wurtz-stannite Cu₂MgSiS₄, temperature: 300, mass of: Mg, mass: 65.4 | Boltzmann equation in r2SCAN, with Mg's mass set to 65.4 | orientation-averaged phonon thermal conductivity at room temperature from the Boltzmann transport equation using r²SCAN and a modified mass for one element: 5.05 W m⁻¹ K⁻¹ | lattice thermal conductivity along the most conductive direction at room temperature (BTE, r2SCAN, atomic mass of one element changed): 5.40 W m⁻¹ K⁻¹ | lowest directional κL at room temperature (r2SCAN, phonon BTE, mass of one element altered): 4.55 W m⁻¹ K⁻¹ | κL,max/κL,min at room temperature (r²SCAN, BTE, mass of one element modified): 1.19 | isotopically pure average lattice thermal conductivity at room temperature (r2SCAN, BTE, one element's mass changed): 5.09 W m⁻¹ K⁻¹ | mean phonon Γ/ω at room temperature (r2SCAN BTE, atomic mass of one species altered): 2.46 %
In2TiO5 (Pnma), temperature: 300, grain: 20, mass of: In, mass: 45.0 | Boltzmann equation in r2SCAN, with In's mass set to 45 | orientation-averaged phonon thermal conductivity at room temperature from the Boltzmann transport equation using r²SCAN and a modified mass for one element: 6.08 W m⁻¹ K⁻¹ | lattice thermal conductivity along the most conductive direction at room temperature (BTE, r2SCAN, atomic mass of one element changed): 7.18 W m⁻¹ K⁻¹ | lowest directional κL at room temperature (r2SCAN, phonon BTE, mass of one element altered): 5.38 W m⁻¹ K⁻¹ | κL,max/κL,min at room temperature (r²SCAN, BTE, mass of one element modified): 1.33 | isotopically pure average lattice thermal conductivity at room temperature (r2SCAN, BTE, one element's mass changed): 6.10 W m⁻¹ K⁻¹ | mean phonon Γ/ω at room temperature (r2SCAN BTE, atomic mass of one species altered): 3.22 %
wurtzstannite Cu₂CdGeS₄, temperature: 300, mass of: Cu, mass: 107.9 | Boltzmann equation in r2SCAN, with Cu's mass set to 107.9 | orientation-averaged phonon thermal conductivity at room temperature from the Boltzmann transport equation using r²SCAN and a modified mass for one element: 3.39 W m⁻¹ K⁻¹ | lattice thermal conductivity along the most conductive direction at room temperature (BTE, r2SCAN, atomic mass of one element changed): 3.66 W m⁻¹ K⁻¹ | lowest directional κL at room temperature (r2SCAN, phonon BTE, mass of one element altered): 2.92 W m⁻¹ K⁻¹ | κL,max/κL,min at room temperature (r²SCAN, BTE, mass of one element modified): 1.25 | isotopically pure average lattice thermal conductivity at room temperature (r2SCAN, BTE, one element's mass changed): 3.43 W m⁻¹ K⁻¹ | mean phonon Γ/ω at room temperature (r2SCAN BTE, atomic mass of one species altered): 2.05 %
Sr₆ZrO₈ (Fm3̄m, cubic), temperature: 300, mass of: O, mass: 70.0 | Boltzmann equation in r2SCAN, with O's mass set to 70 | orientation-averaged phonon thermal conductivity at room temperature from the Boltzmann transport equation using r²SCAN and a modified mass for one element: 3.72 W m⁻¹ K⁻¹ | lattice thermal conductivity along the most conductive direction at room temperature (BTE, r2SCAN, atomic mass of one element changed): 3.72 W m⁻¹ K⁻¹ | lowest directional κL at room temperature (r2SCAN, phonon BTE, mass of one element altered): 3.72 W m⁻¹ K⁻¹ | κL,max/κL,min at room temperature (r²SCAN, BTE, mass of one element modified): 1.00 | isotopically pure average lattice thermal conductivity at room temperature (r2SCAN, BTE, one element's mass changed): 3.73 W m⁻¹ K⁻¹ | mean phonon Γ/ω at room temperature (r2SCAN BTE, atomic mass of one species altered): 1.60 %
CdInPS (R3m, rhombohedral), temperature: 300, mass of: S, mass: 12.0 | Boltzmann equation in r2SCAN, with S's mass set to 12 | orientation-averaged phonon thermal conductivity at room temperature from the Boltzmann transport equation using r²SCAN and a modified mass for one element: 19.84 W m⁻¹ K⁻¹ | lattice thermal conductivity along the most conductive direction at room temperature (BTE, r2SCAN, atomic mass of one element changed): 20.00 W m⁻¹ K⁻¹ | lowest directional κL at room temperature (r2SCAN, phonon BTE, mass of one element altered): 19.52 W m⁻¹ K⁻¹ | κL,max/κL,min at room temperature (r²SCAN, BTE, mass of one element modified): 1.02 | isotopically pure average lattice thermal conductivity at room temperature (r2SCAN, BTE, one element's mass changed): 20.49 W m⁻¹ K⁻¹ | mean phonon Γ/ω at room temperature (r2SCAN BTE, atomic mass of one species altered): 0.80 %
Cu₂BeSiTe₄ (I4̄2m, tetragonal), temperature: 300, mass of: Be, mass: 65.4 | Boltzmann equation in r2SCAN, with Be's mass set to 65.4 | orientation-averaged phonon thermal conductivity at room temperature from the Boltzmann transport equation using r²SCAN and a modified mass for one element: 11.03 W m⁻¹ K⁻¹ | lattice thermal conductivity along the most conductive direction at room temperature (BTE, r2SCAN, atomic mass of one element changed): 12.04 W m⁻¹ K⁻¹ | lowest directional κL at room temperature (r2SCAN, phonon BTE, mass of one element altered): 9.01 W m⁻¹ K⁻¹ | κL,max/κL,min at room temperature (r²SCAN, BTE, mass of one element modified): 1.34 | isotopically pure average lattice thermal conductivity at room temperature (r2SCAN, BTE, one element's mass changed): 11.37 W m⁻¹ K⁻¹ | mean phonon Γ/ω at room temperature (r2SCAN BTE, atomic mass of one species altered): 0.79 %
CaAl₂O₄ (P2₁/m, monoclinic), temperature: 300, mass of: Ca, mass: 10.0 | Boltzmann equation in r2SCAN, with Ca's mass set to 10 | orientation-averaged phonon thermal conductivity at room temperature from the Boltzmann transport equation using r²SCAN and a modified mass for one element: 25.66 W m⁻¹ K⁻¹ | lattice thermal conductivity along the most conductive direction at room temperature (BTE, r2SCAN, atomic mass of one element changed): 38.73 W m⁻¹ K⁻¹ | lowest directional κL at room temperature (r2SCAN, phonon BTE, mass of one element altered): 15.29 W m⁻¹ K⁻¹ | κL,max/κL,min at room temperature (r²SCAN, BTE, mass of one element modified): 2.53 | isotopically pure average lattice thermal conductivity at room temperature (r2SCAN, BTE, one element's mass changed): 25.75 W m⁻¹ K⁻¹ | mean phonon Γ/ω at room temperature (r2SCAN BTE, atomic mass of one species altered): 0.81 %
zinc-blende AlAs (F-43m), temperature: 300, mass of: As, mass: 31.0 | Boltzmann equation in r2SCAN, with As's mass set to 31 | orientation-averaged phonon thermal conductivity at room temperature from the Boltzmann transport equation using r²SCAN and a modified mass for one element: 90.53 W m⁻¹ K⁻¹ | lattice thermal conductivity along the most conductive direction at room temperature (BTE, r2SCAN, atomic mass of one element changed): 90.53 W m⁻¹ K⁻¹ | lowest directional κL at room temperature (r2SCAN, phonon BTE, mass of one element altered): 90.53 W m⁻¹ K⁻¹ | κL,max/κL,min at room temperature (r²SCAN, BTE, mass of one element modified): 1.00 | isotopically pure average lattice thermal conductivity at room temperature (r2SCAN, BTE, one element's mass changed): 90.53 W m⁻¹ K⁻¹ | mean phonon Γ/ω at room temperature (r2SCAN BTE, atomic mass of one species altered): 0.30 %
BaNb2O3(AsO4)2 (R-3c), temperature: 300, mass of: As, mass: 31.0 | Boltzmann equation in r2SCAN, with As's mass set to 31 | orientation-averaged phonon thermal conductivity at room temperature from the Boltzmann transport equation using r²SCAN and a modified mass for one element: 1.23 W m⁻¹ K⁻¹ | lattice thermal conductivity along the most conductive direction at room temperature (BTE, r2SCAN, atomic mass of one element changed): 1.31 W m⁻¹ K⁻¹ | lowest directional κL at room temperature (r2SCAN, phonon BTE, mass of one element altered): 1.07 W m⁻¹ K⁻¹ | κL,max/κL,min at room temperature (r²SCAN, BTE, mass of one element modified): 1.23 | isotopically pure average lattice thermal conductivity at room temperature (r2SCAN, BTE, one element's mass changed): 1.23 W m⁻¹ K⁻¹ | mean phonon Γ/ω at room temperature (r2SCAN BTE, atomic mass of one species altered): 5.55 %
BaTe₃O₈ (C2/c, monoclinic), temperature: 300, mass of: Ba, mass: 87.6 | Boltzmann equation in r2SCAN, with Ba's mass set to 87.6 | orientation-averaged phonon thermal conductivity at room temperature from the Boltzmann transport equation using r²SCAN and a modified mass for one element: 3.49 W m⁻¹ K⁻¹ | lattice thermal conductivity along the most conductive direction at room temperature (BTE, r2SCAN, atomic mass of one element changed): 5.32 W m⁻¹ K⁻¹ | lowest directional κL at room temperature (r2SCAN, phonon BTE, mass of one element altered): 2.22 W m⁻¹ K⁻¹ | κL,max/κL,min at room temperature (r²SCAN, BTE, mass of one element modified): 2.40 | isotopically pure average lattice thermal conductivity at room temperature (r2SCAN, BTE, one element's mass changed): 3.51 W m⁻¹ K⁻¹ | mean phonon Γ/ω at room temperature (r2SCAN BTE, atomic mass of one species altered): 1.73 %
HfMoSb₄ (Cm, monoclinic), temperature: 300, mass of: Hf, mass: 96.0 | Boltzmann equation in r2SCAN, with Hf's mass set to 96 (remark: without scattering by electrons) | orientation-averaged phonon thermal conductivity at room temperature from the Boltzmann transport equation using r²SCAN and a modified mass for one element: 7.45 W m⁻¹ K⁻¹ | lattice thermal conductivity along the most conductive direction at room temperature (BTE, r2SCAN, atomic mass of one element changed): 7.98 W m⁻¹ K⁻¹ | lowest directional κL at room temperature (r2SCAN, phonon BTE, mass of one element altered): 7.02 W m⁻¹ K⁻¹ | κL,max/κL,min at room temperature (r²SCAN, BTE, mass of one element modified): 1.14 | isotopically pure average lattice thermal conductivity at room temperature (r2SCAN, BTE, one element's mass changed): 7.53 W m⁻¹ K⁻¹ | BTE-calculated LTC along the a axis at room temperature using r2SCAN with one element assigned a different mass: 7.93 W m⁻¹ K⁻¹
NaAl5Ti2O12 (Pbam), temperature: 300, mass of: Na, mass: 2.0 | Boltzmann equation in r2SCAN, with Na's mass set to 2 | orientation-averaged phonon thermal conductivity at room temperature from the Boltzmann transport equation using r²SCAN and a modified mass for one element: 12.07 W m⁻¹ K⁻¹ | lattice thermal conductivity along the most conductive direction at room temperature (BTE, r2SCAN, atomic mass of one element changed): 23.54 W m⁻¹ K⁻¹ | lowest directional κL at room temperature (r2SCAN, phonon BTE, mass of one element altered): 5.45 W m⁻¹ K⁻¹ | κL,max/κL,min at room temperature (r²SCAN, BTE, mass of one element modified): 4.32 | isotopically pure average lattice thermal conductivity at room temperature (r2SCAN, BTE, one element's mass changed): 12.17 W m⁻¹ K⁻¹ | mean phonon Γ/ω at room temperature (r2SCAN BTE, atomic mass of one species altered): 1.58 %
CuAl₂AsSe₂ (I4̄m2, tetragonal), temperature: 300, mass of: Al, mass: 70.0 | Boltzmann equation in r2SCAN, with Al's mass set to 70 | orientation-averaged phonon thermal conductivity at room temperature from the Boltzmann transport equation using r²SCAN and a modified mass for one element: 8.73 W m⁻¹ K⁻¹ | lattice thermal conductivity along the most conductive direction at room temperature (BTE, r2SCAN, atomic mass of one element changed): 10.20 W m⁻¹ K⁻¹ | lowest directional κL at room temperature (r2SCAN, phonon BTE, mass of one element altered): 5.79 W m⁻¹ K⁻¹ | κL,max/κL,min at room temperature (r²SCAN, BTE, mass of one element modified): 1.76 | isotopically pure average lattice thermal conductivity at room temperature (r2SCAN, BTE, one element's mass changed): 8.80 W m⁻¹ K⁻¹ | mean phonon Γ/ω at room temperature (r2SCAN BTE, atomic mass of one species altered): 1.56 %
Na₂Ti₆O₁₃ (C2/m, monoclinic), temperature: 300, mass of: Na, mass: 1.0 | Boltzmann equation in r2SCAN, with Na's mass set to 1 | orientation-averaged phonon thermal conductivity at room temperature from the Boltzmann transport equation using r²SCAN and a modified mass for one element: 3.27 W m⁻¹ K⁻¹ | lattice thermal conductivity along the most conductive direction at room temperature (BTE, r2SCAN, atomic mass of one element changed): 4.15 W m⁻¹ K⁻¹ | lowest directional κL at room temperature (r2SCAN, phonon BTE, mass of one element altered): 2.01 W m⁻¹ K⁻¹ | κL,max/κL,min at room temperature (r²SCAN, BTE, mass of one element modified): 2.07 | isotopically pure average lattice thermal conductivity at room temperature (r2SCAN, BTE, one element's mass changed): 3.28 W m⁻¹ K⁻¹ | mean phonon Γ/ω at room temperature (r2SCAN BTE, atomic mass of one species altered): 6.17 %
wurtzite-derived Zn₃MoN₄, temperature: 300, grain: 20, mass of: Mo, mass: 183.8 | Boltzmann equation in r2SCAN, with Mo's mass set to 183.8 | orientation-averaged phonon thermal conductivity at room temperature from the Boltzmann transport equation using r²SCAN and a modified mass for one element: 35.42 W m⁻¹ K⁻¹ | lattice thermal conductivity along the most conductive direction at room temperature (BTE, r2SCAN, atomic mass of one element changed): 39.01 W m⁻¹ K⁻¹ | lowest directional κL at room temperature (r2SCAN, phonon BTE, mass of one element altered): 32.00 W m⁻¹ K⁻¹ | κL,max/κL,min at room temperature (r²SCAN, BTE, mass of one element modified): 1.22 | isotopically pure average lattice thermal conductivity at room temperature (r2SCAN, BTE, one element's mass changed): 42.06 W m⁻¹ K⁻¹ | mean phonon Γ/ω at room temperature (r2SCAN BTE, atomic mass of one species altered): 0.60 %
AgGa₅Te₈ (P4̄2m, tetragonal), temperature: 300, mass of: Ag, mass: 63.5 | Boltzmann equation in r2SCAN+rVV10, with Ag's mass set to 63.5 | orientation-averaged phonon thermal conductivity at room temperature from the Boltzmann transport equation using r²SCAN and a modified mass for one element: 3.25 W m⁻¹ K⁻¹ | lattice thermal conductivity along the most conductive direction at room temperature (BTE, r2SCAN, atomic mass of one element changed): 4.07 W m⁻¹ K⁻¹ | lowest directional κL at room temperature (r2SCAN, phonon BTE, mass of one element altered): 1.59 W m⁻¹ K⁻¹ | κL,max/κL,min at room temperature (r²SCAN, BTE, mass of one element modified): 2.57 | isotopically pure average lattice thermal conductivity at room temperature (r2SCAN, BTE, one element's mass changed): 3.29 W m⁻¹ K⁻¹ | mean phonon Γ/ω at room temperature (r2SCAN BTE, atomic mass of one species altered): 1.41 %
ZnInGaSe₄ (I4̄, tetragonal), temperature: 300, mass of: Zn, mass: 300.0 | Boltzmann equation in r2SCAN+rVV10, with Zn's mass set to 300 | orientation-averaged phonon thermal conductivity at room temperature from the Boltzmann transport equation using r²SCAN and a modified mass for one element: 4.45 W m⁻¹ K⁻¹ | lattice thermal conductivity along the most conductive direction at room temperature (BTE, r2SCAN, atomic mass of one element changed): 4.56 W m⁻¹ K⁻¹ | lowest directional κL at room temperature (r2SCAN, phonon BTE, mass of one element altered): 4.24 W m⁻¹ K⁻¹ | κL,max/κL,min at room temperature (r²SCAN, BTE, mass of one element modified): 1.08 | isotopically pure average lattice thermal conductivity at room temperature (r2SCAN, BTE, one element's mass changed): 4.71 W m⁻¹ K⁻¹ | mean phonon Γ/ω at room temperature (r2SCAN BTE, atomic mass of one species altered): 0.97 %
HfO₂ (P3̄m1, trigonal), temperature: 300, mass of: O, mass: 32.1 | Boltzmann equation in r2SCAN+rVV10, with O's mass set to 32.1 | orientation-averaged phonon thermal conductivity at room temperature from the Boltzmann transport equation using r²SCAN and a modified mass for one element: 10.94 W m⁻¹ K⁻¹ | lattice thermal conductivity along the most conductive direction at room temperature (BTE, r2SCAN, atomic mass of one element changed): 14.74 W m⁻¹ K⁻¹ | lowest directional κL at room temperature (r2SCAN, phonon BTE, mass of one element altered): 3.32 W m⁻¹ K⁻¹ | κL,max/κL,min at room temperature (r²SCAN, BTE, mass of one element modified): 4.44 | isotopically pure average lattice thermal conductivity at room temperature (r2SCAN, BTE, one element's mass changed): 10.96 W m⁻¹ K⁻¹ | mean phonon Γ/ω at room temperature (r2SCAN BTE, atomic mass of one species altered): 2.50 %
rock-salt MnO (Fm-3m), temperature: 300, mass of: O, mass: 127.6 | Boltzmann equation in r2SCAN+rVV10, with O's mass set to 127.6 (remark: without scattering by spins) | orientation-averaged phonon thermal conductivity at room temperature from the Boltzmann transport equation using r²SCAN and a modified mass for one element: 7.06 W m⁻¹ K⁻¹ | lattice thermal conductivity along the most conductive direction at room temperature (BTE, r2SCAN, atomic mass of one element changed): 7.06 W m⁻¹ K⁻¹ | lowest directional κL at room temperature (r2SCAN, phonon BTE, mass of one element altered): 7.06 W m⁻¹ K⁻¹ | κL,max/κL,min at room temperature (r²SCAN, BTE, mass of one element modified): 1.00 | isotopically pure average lattice thermal conductivity at room temperature (r2SCAN, BTE, one element's mass changed): 7.08 W m⁻¹ K⁻¹ | BTE-calculated LTC along the a axis at room temperature using r2SCAN with one element assigned a different mass: 7.06 W m⁻¹ K⁻¹
Cu₂SiSeS₂ (Imm2, orthorhombic), temperature: 300, mass of: Se, mass: 127.6 | Boltzmann equation in r2SCAN, with Se's mass set to 127.6 | orientation-averaged phonon thermal conductivity at room temperature from the Boltzmann transport equation using r²SCAN and a modified mass for one element: 5.05 W m⁻¹ K⁻¹ | lattice thermal conductivity along the most conductive direction at room temperature (BTE, r2SCAN, atomic mass of one element changed): 6.59 W m⁻¹ K⁻¹ | lowest directional κL at room temperature (r2SCAN, phonon BTE, mass of one element altered): 4.02 W m⁻¹ K⁻¹ | κL,max/κL,min at room temperature (r²SCAN, BTE, mass of one element modified): 1.64 | isotopically pure average lattice thermal conductivity at room temperature (r2SCAN, BTE, one element's mass changed): 5.12 W m⁻¹ K⁻¹ | mean phonon Γ/ω at room temperature (r2SCAN BTE, atomic mass of one species altered): 2.97 %
Bi₄SnTe₇ (P3̄m1, trigonal), temperature: 300, mass of: Sn, mass: 72.6 | Boltzmann equation in r2SCAN+rVV10, with Sn's mass set to 72.6 | orientation-averaged phonon thermal conductivity at room temperature from the Boltzmann transport equation using r²SCAN and a modified mass for one element: 1.32 W m⁻¹ K⁻¹ | lattice thermal conductivity along the most conductive direction at room temperature (BTE, r2SCAN, atomic mass of one element changed): 1.70 W m⁻¹ K⁻¹ | lowest directional κL at room temperature (r2SCAN, phonon BTE, mass of one element altered): 0.56 W m⁻¹ K⁻¹ | κL,max/κL,min at room temperature (r²SCAN, BTE, mass of one element modified): 3.03 | isotopically pure average lattice thermal conductivity at room temperature (r2SCAN, BTE, one element's mass changed): 1.32 W m⁻¹ K⁻¹ | mean phonon Γ/ω at room temperature (r2SCAN BTE, atomic mass of one species altered): 2.51 %
Sr₂Zr₇O₁₆ (R3̄, rhombohedral), temperature: 300, mass of: Sr, mass: 137.3 | Boltzmann equation in r2SCAN, with Sr's mass set to 137.3 | orientation-averaged phonon thermal conductivity at room temperature from the Boltzmann transport equation using r²SCAN and a modified mass for one element: 4.92 W m⁻¹ K⁻¹ | lattice thermal conductivity along the most conductive direction at room temperature (BTE, r2SCAN, atomic mass of one element changed): 5.42 W m⁻¹ K⁻¹ | lowest directional κL at room temperature (r2SCAN, phonon BTE, mass of one element altered): 4.67 W m⁻¹ K⁻¹ | κL,max/κL,min at room temperature (r²SCAN, BTE, mass of one element modified): 1.16 | isotopically pure average lattice thermal conductivity at room temperature (r2SCAN, BTE, one element's mass changed): 4.93 W m⁻¹ K⁻¹ | mean phonon Γ/ω at room temperature (r2SCAN BTE, atomic mass of one species altered): 2.40 %
ordered MgTe₀.₅Se₀.₅ (R3m, rhombohedral), temperature: 300, mass of: Mg, mass: 112.4 | Boltzmann equation in r2SCAN+rVV10, with Mg's mass set to 112.4 | orientation-averaged phonon thermal conductivity at room temperature from the Boltzmann transport equation using r²SCAN and a modified mass for one element: 7.27 W m⁻¹ K⁻¹ | lattice thermal conductivity along the most conductive direction at room temperature (BTE, r2SCAN, atomic mass of one element changed): 7.54 W m⁻¹ K⁻¹ | lowest directional κL at room temperature (r2SCAN, phonon BTE, mass of one element altered): 6.73 W m⁻¹ K⁻¹ | κL,max/κL,min at room temperature (r²SCAN, BTE, mass of one element modified): 1.12 | isotopically pure average lattice thermal conductivity at room temperature (r2SCAN, BTE, one element's mass changed): 7.59 W m⁻¹ K⁻¹ | mean phonon Γ/ω at room temperature (r2SCAN BTE, atomic mass of one species altered): 1.30 %
ZnSiSb2 (I-42d), temperature: 300, mass of: Zn, mass: 112.4 | Boltzmann equation in r2SCAN+rVV10, with Zn's mass set to 112.4 | orientation-averaged phonon thermal conductivity at room temperature from the Boltzmann transport equation using r²SCAN and a modified mass for one element: 12.27 W m⁻¹ K⁻¹ | lattice thermal conductivity along the most conductive direction at room temperature (BTE, r2SCAN, atomic mass of one element changed): 12.55 W m⁻¹ K⁻¹ | lowest directional κL at room temperature (r2SCAN, phonon BTE, mass of one element altered): 11.71 W m⁻¹ K⁻¹ | κL,max/κL,min at room temperature (r²SCAN, BTE, mass of one element modified): 1.07 | isotopically pure average lattice thermal conductivity at room temperature (r2SCAN, BTE, one element's mass changed): 12.73 W m⁻¹ K⁻¹ | mean phonon Γ/ω at room temperature (r2SCAN BTE, atomic mass of one species altered): 0.60 %
Zn₃BeO₄ (I4̄2m, tetragonal), temperature: 300, mass of: O, mass: 79.0 | Boltzmann equation in r2SCAN, with O's mass set to 79 | orientation-averaged phonon thermal conductivity at room temperature from the Boltzmann transport equation using r²SCAN and a modified mass for one element: 22.07 W m⁻¹ K⁻¹ | lattice thermal conductivity along the most conductive direction at room temperature (BTE, r2SCAN, atomic mass of one element changed): 23.00 W m⁻¹ K⁻¹ | lowest directional κL at room temperature (r2SCAN, phonon BTE, mass of one element altered): 20.21 W m⁻¹ K⁻¹ | κL,max/κL,min at room temperature (r²SCAN, BTE, mass of one element modified): 1.14 | isotopically pure average lattice thermal conductivity at room temperature (r2SCAN, BTE, one element's mass changed): 22.68 W m⁻¹ K⁻¹ | mean phonon Γ/ω at room temperature (r2SCAN BTE, atomic mass of one species altered): 0.55 %
Zn2TeS (R3m), temperature: 300, grain: 20, mass of: Zn, mass: 24.3 | Boltzmann equation in r2SCAN+rVV10, with Zn's mass set to 24.3 | orientation-averaged phonon thermal conductivity at room temperature from the Boltzmann transport equation using r²SCAN and a modified mass for one element: 13.36 W m⁻¹ K⁻¹ | lattice thermal conductivity along the most conductive direction at room temperature (BTE, r2SCAN, atomic mass of one element changed): 14.47 W m⁻¹ K⁻¹ | lowest directional κL at room temperature (r2SCAN, phonon BTE, mass of one element altered): 11.13 W m⁻¹ K⁻¹ | κL,max/κL,min at room temperature (r²SCAN, BTE, mass of one element modified): 1.30 | isotopically pure average lattice thermal conductivity at room temperature (r2SCAN, BTE, one element's mass changed): 14.06 W m⁻¹ K⁻¹ | mean phonon Γ/ω at room temperature (r2SCAN BTE, atomic mass of one species altered): 1.40 %
Cd6GeO8 (Fm-3m), temperature: 300, mass of: Ge, mass: 195.1 | Boltzmann equation in r2SCAN, with Ge's mass set to 195.1 | orientation-averaged phonon thermal conductivity at room temperature from the Boltzmann transport equation using r²SCAN and a modified mass for one element: 4.64 W m⁻¹ K⁻¹ | lattice thermal conductivity along the most conductive direction at room temperature (BTE, r2SCAN, atomic mass of one element changed): 4.64 W m⁻¹ K⁻¹ | lowest directional κL at room temperature (r2SCAN, phonon BTE, mass of one element altered): 4.64 W m⁻¹ K⁻¹ | κL,max/κL,min at room temperature (r²SCAN, BTE, mass of one element modified): 1.00 | isotopically pure average lattice thermal conductivity at room temperature (r2SCAN, BTE, one element's mass changed): 4.69 W m⁻¹ K⁻¹ | mean phonon Γ/ω at room temperature (r2SCAN BTE, atomic mass of one species altered): 3.90 %
Ag₂ZnSiSe₃S (Cm, monoclinic), temperature: 300, mass of: Ag, mass: 63.5 | Boltzmann equation in r2SCAN, with Ag's mass set to 63.5 | orientation-averaged phonon thermal conductivity at room temperature from the Boltzmann transport equation using r²SCAN and a modified mass for one element: 0.81 W m⁻¹ K⁻¹ | lattice thermal conductivity along the most conductive direction at room temperature (BTE, r2SCAN, atomic mass of one element changed): 0.90 W m⁻¹ K⁻¹ | lowest directional κL at room temperature (r2SCAN, phonon BTE, mass of one element altered): 0.68 W m⁻¹ K⁻¹ | κL,max/κL,min at room temperature (r²SCAN, BTE, mass of one element modified): 1.32 | isotopically pure average lattice thermal conductivity at room temperature (r2SCAN, BTE, one element's mass changed): 0.82 W m⁻¹ K⁻¹ | mean phonon Γ/ω at room temperature (r2SCAN BTE, atomic mass of one species altered): 7.48 %
LiGaO2 (Pna21), temperature: 300, mass of: Li, mass: 23.0 | Boltzmann equation in r2SCAN, with Li's mass set to 23 | orientation-averaged phonon thermal conductivity at room temperature from the Boltzmann transport equation using r²SCAN and a modified mass for one element: 16.35 W m⁻¹ K⁻¹ | lattice thermal conductivity along the most conductive direction at room temperature (BTE, r2SCAN, atomic mass of one element changed): 17.84 W m⁻¹ K⁻¹ | lowest directional κL at room temperature (r2SCAN, phonon BTE, mass of one element altered): 14.94 W m⁻¹ K⁻¹ | κL,max/κL,min at room temperature (r²SCAN, BTE, mass of one element modified): 1.19 | isotopically pure average lattice thermal conductivity at room temperature (r2SCAN, BTE, one element's mass changed): 17.02 W m⁻¹ K⁻¹ | mean phonon Γ/ω at room temperature (r2SCAN BTE, atomic mass of one species altered): 1.07 %
Ca₃(BO₃)P (P6₃/mmc, hexagonal), temperature: 300, mass of: Ca, mass: 87.6 | Boltzmann equation in r2SCAN+rVV10, with Ca's mass set to 87.6 | orientation-averaged phonon thermal conductivity at room temperature from the Boltzmann transport equation using r²SCAN and a modified mass for one element: 2.90 W m⁻¹ K⁻¹ | lattice thermal conductivity along the most conductive direction at room temperature (BTE, r2SCAN, atomic mass of one element changed): 3.29 W m⁻¹ K⁻¹ | lowest directional κL at room temperature (r2SCAN, phonon BTE, mass of one element altered): 2.71 W m⁻¹ K⁻¹ | κL,max/κL,min at room temperature (r²SCAN, BTE, mass of one element modified): 1.21 | isotopically pure average lattice thermal conductivity at room temperature (r2SCAN, BTE, one element's mass changed): 2.97 W m⁻¹ K⁻¹ | mean phonon Γ/ω at room temperature (r2SCAN BTE, atomic mass of one species altered): 2.92 %
ordered Hg₀.₂₅Cd₀.₇₅Te (P4̄3m, cubic), temperature: 300, mass of: Hg, mass: 112.4 | Boltzmann equation in r2SCAN+rVV10, with Hg's mass set to 112.4 | orientation-averaged phonon thermal conductivity at room temperature from the Boltzmann transport equation using r²SCAN and a modified mass for one element: 1.77 W m⁻¹ K⁻¹ | lattice thermal conductivity along the most conductive direction at room temperature (BTE, r2SCAN, atomic mass of one element changed): 1.77 W m⁻¹ K⁻¹ | lowest directional κL at room temperature (r2SCAN, phonon BTE, mass of one element altered): 1.77 W m⁻¹ K⁻¹ | κL,max/κL,min at room temperature (r²SCAN, BTE, mass of one element modified): 1.00 | isotopically pure average lattice thermal conductivity at room temperature (r2SCAN, BTE, one element's mass changed): 1.77 W m⁻¹ K⁻¹ | mean phonon Γ/ω at room temperature (r2SCAN BTE, atomic mass of one species altered): 4.40 %
BeZnGe₂As₄ (I4̄2m, tetragonal), temperature: 300, mass of: As, mass: 45.8 | Boltzmann equation in r2SCAN+rVV10, with As's mass set to 45.8 (remark: without scattering by electrons) | orientation-averaged phonon thermal conductivity at room temperature from the Boltzmann transport equation using r²SCAN and a modified mass for one element: 30.41 W m⁻¹ K⁻¹ | lattice thermal conductivity along the most conductive direction at room temperature (BTE, r2SCAN, atomic mass of one element changed): 32.76 W m⁻¹ K⁻¹ | lowest directional κL at room temperature (r2SCAN, phonon BTE, mass of one element altered): 25.70 W m⁻¹ K⁻¹ | κL,max/κL,min at room temperature (r²SCAN, BTE, mass of one element modified): 1.27 | isotopically pure average lattice thermal conductivity at room temperature (r2SCAN, BTE, one element's mass changed): 33.46 W m⁻¹ K⁻¹ | BTE-calculated LTC along the a axis at room temperature using r2SCAN with one element assigned a different mass: 32.76 W m⁻¹ K⁻¹